PBEsol run on scandium monotelluride (ScTe) (P6₃/mmc, no. 194), (112̄0) slab, 10.2 Å film finished: DOS near E_F (about ±0.4 eV) = 0.838 states/eV per atom
PBEsol run on CoCrTi₂ (Fm3̄m, no. 225), Zr atom occupying a Ti lattice site, 1 in 16 finished: DOS near E_F (about ±0.4 eV) = 1.072 states/eV per atom, spin polarization P close to the Fermi level = -25.85 %, largest on-site spin moment = 0.577 Bohr magnetons
HSEsol run on AgTi₄C₃ (P6₃/mmc, no. 194) finished: K_0 = 186 GPa
PBEsol run on PtCo₂Fe (P4mm, no. 99), neutral C at an interstitial site, 32-atom cell finished: largest displacement of a host atom = 0.168 Å
HSE06 run on Ba4Mg2RhCu (P-6m2), neutral Rh-on-Mg antisite (next to 3 Cu), 32-atom cell finished: DOS near E_F (about ±0.4 eV) = 0.646 states/eV per atom
OFR2 run on CuYbAs₂ (100) surface (P4/nmm, no. 129), 9.7 Å film (remark: doubtful: it includes the strain energy of another functional's geometry) finished: surface formation energy = 1.32 J m-2
PBEsol run on BiPdMg₄ (C2/c, no. 15) finished: DOS near E_F (about ±0.4 eV) = 0.355 states/eV per atom
r2SCAN run on Na2CdSTe (P3m1) finished: CBM effective mass = 0.16 mₑ
LDA run on Na4Ag2SbBi (Amm2) finished: volume per atom = 24.5 A^3/atom
r2SCAN run on Ag₆Au₇ (R3̄m, no. 166) finished: DOS near E_F (about ±0.4 eV) = 0.247 states/eV per atom
PBEsol run on Ni₅Pd₂Co₂ (C2/m, no. 12) finished: polycrystalline Poisson's ratio ν (Hill average) = 0.307, longitudinal sound speed in the polycrystalline material = 5.904 km/s, isotropic aggregate V_S = 3.116 km/s, elastic Debye temperature θ_D = 460.3 K
r2SCAN run on Pt7SnSb2 (I4/mmm), (100) surface, 5.9 Å film finished: work function Φ = 4.71 eV
r2SCAN run on Ga6AlN3P4 (R3m), neutral N vacancy (site 2 of 3), 56-atom cell finished: average outward displacement of the defect's nearest neighbors = -0.015 Å, largest displacement of a host atom = 0.349 Å
r2SCAN run on Sn₂Ga₃PtY₃ (P6̄2m, no. 189) finished: volume per atom = 22.2 A^3/atom
PBEsol run on neptunium hexaboride (NpB₆) (P4/mmm, no. 123), neutral B vacancy (site 1 of 2), 28-atom cell (remark: doubtful) finished: net magnetic moment of the simulation cell (spin only) = 0.000 Bohr magnetons, largest on-site spin moment = 3.322 Bohr magnetons
PBEsol run on Sr2IrO3, (100) film, about 7 Å thick (on the ordered crystal's own axes), with Cu for the outermost Ir finished: avg. NN distance r_NN = 2.068 Å, height difference Δz between the highest and lowest atoms = 5.482 Å, nearest-neighbor distance between a substituted site and the rest of the film = 1.911 Å
HSE06 run on GaNiYb (001) surface (Pnma, no. 62), 3.7 Å film (remark: doubtful: it includes the strain energy of another functional's geometry) finished: surface formation energy = 0.91 J m-2
PBEsol run on Co2AgAl4 (R3m), (11-20) surface, 5.6 Å film finished: total magnetic moment per atom = 0.28 μB per atom
LDA run on H₄MnAs₃NS₆ (R3, no. 146), P atom occupying a N lattice site, 1 in 4 (remark: doubtful: it includes the strain energy of another functional's geometry) finished: substitution energy = 3.15 eV
HSE06 run on MnFe3CoNi (P4mm), (110) surface, 5.2 Å film (remark: doubtful) finished: work function Φ = 4.62 eV
PBEsol run on SnZn₂Sc₂ (100) surface (P4/mbm, no. 127), 10.2 Å film finished: work function Φ = 3.56 eV
HSE06 run on GaBiSe₃ (P2₁/m, no. 11) finished: calculated direct band gap = 1.161 eV
HSE03 run on AlPtNb₆ (Pm3̄, no. 200) finished: DOS near E_F (about ±0.4 eV) = 1.054 states/eV per atom
PBEsol+SOC run on CrMo₃Nb₄ (110) surface (P4/mmm, no. 123), 4.5 Å film finished: DOS near E_F (about ±0.2 eV) = 1.403 states/eV per atom, largest on-site spin moment = 1.352 Bohr magnetons, largest absolute orbital contribution to an atom's magnetic moment = 0.017 Bohr magnetons
r2SCAN run on CaSr₂P₄ (010) surface (Fdd2, no. 43), 4.3 Å film finished: ionization potential (IP) = 3.21 eV
r2SCAN run on Mg₄RbSb₃ (R3̄m, no. 166), neutral Rb self-interstitial, 32-atom cell (remark: doubtful: the moment doesn't fit the electron count, so bands are partly filled on this k-mesh) finished: net magnetic moment of the simulation cell (spin only) = 0.556 Bohr magnetons, largest on-site spin moment = 0.036 Bohr magnetons
r2SCAN run on ZnFe₈ (I4/mmm, no. 139), neutral Zn antisite on the Fe site (14-fold site), 27-atom cell finished: DOS near E_F (about ±0.4 eV) = 0.619 states/eV per atom, spin polarization P close to the Fermi level = -46.37 %, net magnetic moment of the simulation cell (spin only) = 59.33 Bohr magnetons, largest on-site spin moment = 2.774 Bohr magnetons
HISS+SOC run on GaInTe₃ (100) surface (C2, no. 5), 6.4 Å film finished: ionization potential (IP) = 5.95 eV
PBEsol run on MgY2Au (P4/mmm), (110) surface, 10.4 Å film finished: surface formation energy = 1.08 J m-2
LDA run on Al₄PAs₃ (R3m, no. 160), neutral P antisite on the As site (site 1 of 3), 32-atom cell, from the pure elements (remark: doubtful: it includes the strain energy of another functional's geometry) finished: formation enthalpy = -0.20 eV
HSE06 run on H₂MnAsO₅ (C2/c, no. 15), neutral Mn vacancy, 36-atom cell, from the pure elements (remark: not the ground state; doubtful: it includes the strain energy of another functional's geometry) finished: formation enthalpy = 9.68 eV
PBEsol run on hP6-tungsten diboride finished: enthalpy of formation = -0.39 eV/atom